Calculated properties

According to rev-vdW-DF2, (benzene)(1,3-cyclohexadiene)ruthenium adsorbed on bare θ-TaN(0001), ending in Ta (associative (non-dissociative) adsorption at 1.12 nm⁻²) (remark: partly dissociated, with a bond stretched by over 18%; the surface is metastable, as it has a lower form) has a shortest bond from adsorbate Ru to surface Ta of 2.65 Å.